DFT results

Q: What does transition-state theory on rev-vdW-DF2//r2SCAN+rVV10 give for the reaction C5H9O2* + H2O → tBuCOOH + OH* at a full inhibitor layer of pivalic acid (bound by tBuCOOH + OH* → C5H9O2* + H2O; 3.3 per nm²) on a-HfO₂ with a surface OH coverage of 6.7 per nm² (1.19 nm² surface unit cell, gas-phase pressure of 10 Pa) (remark: r2SCAN+rVV10 missed its lab check on layers' densities and losses; one patch of a glass that a learned potential made)?
A: The Arrhenius desorption energy E_des of the gaseous product, T = 250 °C is 0.77 eV and the log10(k_des/s⁻¹) of the gaseous product at 250 °C is 11.4.